Simulation summary

We ran r²SCAN on the (0001) surface of PdHf8Ge4Te8 in R-3m (slab: large) and found that its adsorption energy of F by r2SCAN is 0.79 eV.
When the (101) surface of LiMg2InTe4 in I-4 is calculated with r²SCAN+rVV10 (remark: may be polar), the surface energy is 0.57 J/m².
We ran r²SCAN on the (010) facet of pararammelsbergite (NiAs2) (non-spin-polarized) and found that its work function is 4.98 eV.
When Ca6Y2O9 in P-31m is calculated with r²SCAN, the volume is 14.5 Å³ per atom.
We ran r²SCAN on tetragonal Co21PdAl17Te2(001) surface in I4mm, tetragonal and found that its adsorption energy of F by r2SCAN is 0.68 eV.
When orthorhombic Sr3Nd8Ni8Sb8Te3 in Imm2, orthorhombic is calculated with r²SCAN+rVV10, the energy of formation is -1.12 eV per atom.
We ran HSE on tetragonal NiMnF8 in P-421m, tetragonal and found that its calculated least direct gap is 3.13 eV.
When orthorhombic Ni2MoO6 in Pbcn, orthorhombic is calculated with r²SCAN+U, the largest atomic moment is 1.78 μB, the magnetisation is 0.00 T and the lead of parallel spins over the best other order is -9 meV per magnetic atom.
When monoclinic Cu2SiSe3(111) surface in Cc, monoclinic is calculated with r²SCAN+rVV10 (remark: may be polar), the surface energy is 0.59 J/m².
We ran r²SCAN on monoclinic Ni2Ge2P in P21/m, monoclinic and found that its bulk modulus is 129 GPa.
When orthorhombic TiRu3O8(010) surface in Immm, orthorhombic is calculated with r²SCAN, the work function is 5.96 eV.
When Cs2HgSnSe4 in P2/c is calculated with r²SCAN+rVV10, the energy of formation is -0.88 eV per atom.
We ran r²SCAN on PdCu3 in I4/mmm and found that its bulk modulus is 169 GPa.
When orthorhombic VSbO5 in P212121, orthorhombic is calculated with r²SCAN+U, the volume is 15.2 Å³ per atom.
When monoclinic CaY6ThC10 in Pm, monoclinic is calculated with r²SCAN, the shear modulus is 51 GPa and the Young's modulus is 131 GPa.
When tetragonal Mg9Zn8Mn8O25 in I4/mmm, tetragonal is calculated with r²SCAN, the shear modulus is 83 GPa and the Young's modulus is 215 GPa.
When triclinic Ta3VSb12O32 in P1, triclinic is calculated with r²SCAN, the volume is 13.2 Å³ per atom.
When monoclinic AgScInO3(OH) in P21/m, monoclinic is calculated with r²SCAN, the shear modulus is 36 GPa and the Young's modulus is 96 GPa.
When BaCuO2 in Cmcm is calculated with r²SCAN+U+rVV10, the energy of formation is -1.92 eV per atom.
When orthorhombic CuBe2P2N5 in Cmc21, orthorhombic is calculated with r²SCAN, the density is 4.16 g/cm³, the energy above competing phases is 112 meV/atom and the cohesive energy is 4.97 eV/atom.
When monoclinic RbCa2Mo2O8(OH)·H2O in Cc, monoclinic is calculated with HSE, the net moment is 0.00 μB per atom.
We ran r²SCAN on YBe3N3 in Pm-3n and found that its energy of formation is -1.13 eV per atom.
When monoclinic PdAlF5 in C2/c, monoclinic is calculated with r²SCAN, the largest atomic moment is 1.43 μB, the magnetisation is 0.00 T and the lead of parallel spins over the best other order is -20 meV per magnetic atom.
We ran r²SCAN on the (0001) surface of MgNb2O6 in P-3 (remark: may be polar) and found that its surface energy is 1.85 J/m².
We ran r²SCAN+rVV10 on tetragonal Ta17Se3S4 in P4/nmm, tetragonal and found that its elongation of the equilibrium shape is 1, its flatness of the equilibrium shape is 4.91, its share of the equilibrium shape on its main form of face is 71 %, its mean surface energy of the equilibrium shape is 0.85 J/m², its formation energy of a 5 nm particle is -0.369 eV per atom and its sphericity of the equilibrium shape is 0.62.
We ran r²SCAN+rVV10 on monoclinic IrNb3Mo2Te8 in Cm, monoclinic and found that its net moment is 0.01 μB per atom.
When CdIn3GeN5 in P21 is calculated with r²SCAN, the density is 6.82 g/cm³, the energy above competing phases is 20 meV/atom and the cohesive energy is 3.69 eV/atom.
We ran r²SCAN on orthorhombic La4SnBiON in Pmn21, orthorhombic and found that its calculated band gap is 0.13 eV.
When rhombohedral Sc2NH2 in R-3m, rhombohedral is calculated with vdW-DF-cx, the volume is 11.6 Å³ per atom.
When tetragonal PbZr23Sn8O64 in P-42m, tetragonal is calculated with HSE, the calculated band gap is 3.87 eV.
We ran r²SCAN on hexagonal Mn2CoAs3 in P63/mmc, hexagonal and found that its largest atomic moment is 3.78 μB, its magnetisation is 0.98 T, its size of the spin polarisation at Fermi level is 59 % and its lead of parallel spins over the best other order is 44 meV per magnetic atom.
When tetragonal Ti6ReOs4Bi in P4/mmm, tetragonal is calculated with r²SCAN, the energy of formation is -0.56 eV per atom.